DFT results

Compound & System & Functional & Remark & ¹¹⁵In isotropic hyperfine coupling constant [MHz] & Principal hyperfine parameter A$_{ii}$ of ¹¹⁵In (smallest in magnitude) [MHz] & Principal ¹¹⁵In hyperfine coupling constant of intermediate magnitude [MHz] & Largest-magnitude eigenvalue of the In-115 hyperfine matrix [MHz] \\
\hline
InGaZnO$_4$ (amorphous, low density, 5.53 g/cm³) & In atom (neighbours O at 2.07, 2.13, 2.13, 2.14 and 2.20 Å; nearest metal In at 3.21 Å; 2.72 Å from the defect) at an O vacancy holding one H (charge 0; as H on metal; the missing O was bonded to 4 In; nearest metals In at 2.1 Å, In at 2.2 Å, In at 2.6 Å, In at 2.7 Å and Ga at 3.6 Å) & HSE06 on r2SCAN geometries & not checked against measurements; a learned potential made the glass; this method's Ga and In couplings were 30 to 70% too small in two measured radicals; the isotropic part lacks core polarization; this form is never the stable one in HSE06 & -16.1 & -15.8 & -16.1 & -16.5 \\